- rutile titanium(IV) oxide, Mn-on-Ti substitution, charge 0, spin 3/2, about D2h symmetry, nucleus: Ti with 6 O at 1.92 to 2.00 Å, 3.56 Å from the atom with the most spin, mean of 4 alike: DD-PBE0 on HSE06 geometries (remark: not checked against measurements) nuclear quadrupole coupling constant C_Q of ⁴⁷Ti -20.3 MHz
- wurtzite aluminium nitride in P6₃mc, No. 186, Ga-on-Al substitution adjacent to a Ti-on-Al substitution, charge 0, spin 1/2, about C1 symmetry, nucleus: Ti with 4 N at 1.96 to 2.05 Å, part of the defect and with the most spin: HSE (remark: not checked against measurements) nuclear quadrupole coupling constant C_Q of ⁴⁷Ti -35.9 MHz, EFG asymmetry parameter η 0.82
- B1 magnesium monoxide, Ti-on-Mg substitution adjacent to a Mg vacancy, charge +1, spin 1/2, about Cs symmetry, nucleus: Ti with 6 O at 1.87 to 2.11 Å, part of the defect, 4.57 Å from the atom with the most spin: HSE (remark: not checked against measurements; HSE06, which gave the structure, may spread the hole too far) nuclear quadrupole coupling constant C_Q of ⁴⁷Ti -15.5 MHz, EFG asymmetry parameter η 0.21
- beta-Ga2O3 in C2/m, Ti on Ga's site, charge 0, spin 1/2, on the Ga site with 6 O at a mean 2.00 Å, about Cs symmetry, nucleus: Ti with 6 O at 1.96 to 2.14 Å, part of the defect and with the most spin: PBEsol on HSE06 geometries (remark: not checked against measurements) nuclear quadrupole coupling constant C_Q of ⁴⁷Ti 19.1 MHz
- 4H-carborundum, Cl-on-C substitution adjacent to a Ti-on-Si substitution, 4H polytype, charge +2, spin 1/2, on the quasi-cubic site of C and the quasi-cubic site of Si, about Cs symmetry, nucleus: Ti with 4 C at 1.96 to 2.34 Å, 1 Cl at 2.42 Å and 1 Si at 2.62 Å, part of the defect and with the most spin: DD-PBE0 on HSE06 geometries (remark: not checked against measurements) nuclear quadrupole coupling constant C_Q of ⁴⁷Ti 53.1 MHz
- tetragonal SrTiO3 in I4/mcm, Mg on Ti's site next to interstitial H, charge 0, spin 1/2, about C1 symmetry, nucleus: Ti with 6 O at 1.85 to 2.08 Å, 2.02 Å from the atom with the most spin: r2SCAN on HSE06 geometries (remark: this charge is never the stable one; some of the distortion may be the host's own) nuclear quadrupole coupling constant C_Q of ⁴⁷Ti 14.6 MHz, site spin magnetisation (Voronoi-cell integration) -0.030 electrons